MgSn2O3 (Cmc2_1), ultrathin sheet, number of layers: 1 by revPBE+D3(BJ) -> E_vac − E_CBM 3.46 eV
Tl2O (R-3m), ultrathin sheet, 4L by r2SCAN -> E_vac − E_CBM 3.89 eV
zinc-blende GaP (F-43m), (110) surface, 7.8 Å film by PBEsol -> E_vac − E_CBM 4.24 eV; vs measured: electron affinity 3.45 eV (single crystal, (110) face, cleaved surface, approximate preliminary value, photoemission)
Al2NP(11-20) (P3m1), 5.2 Å thick by PBEsol -> E_vac − E_CBM 4.01 eV
Ge3C(11-20) (R3m), 3.6 Å thick by r2SCAN -> E_vac − E_CBM 4.19 eV
InGaAlP3 (P3m1), (11-20) surface, 5.9 Å film by PBE -> E_vac − E_CBM 4.89 eV
Ga2SeS (P3m1), ultrathin sheet, 2L by PBE+D3(BJ) -> E_vac − E_CBM 3.78 eV
Cd5HgS6(010) (Cm), 12.6 Å thick by PBE -> E_vac − E_CBM 4.65 eV
beta-Mg2P2O7 (C2/m), (110) surface, 15.0 Å film by HSE06@PBE -> E_vac − E_CBM 1.90 eV
CdI2-type HfSe2, ultrathin sheet, 4L by HSE06 -> E_vac − E_CBM 4.91 eV
Ga3P2As(100) (I-4m2), 3.9 Å thick by PBE -> E_vac − E_CBM 3.37 eV
Mg6S3Te2Se(10-10) (P31m), 19.2 Å thick by LDA -> E_vac − E_CBM 4.08 eV
ScAlN2(11-20) (P3m1), 5.0 Å thick by HSE06 -> E_vac − E_CBM 2.17 eV
ferroelectric NaNO2(110), 9.1 Å thick by r2SCAN -> E_vac − E_CBM 3.13 eV
BiSbSe2Te, sheet by PBEsol -> E_vac − E_CBM 4.74 eV
AlNbO4(010) (Pbcn), 16.9 Å thick by r²SCAN+rVV10 -> E_vac − E_CBM 4.00 eV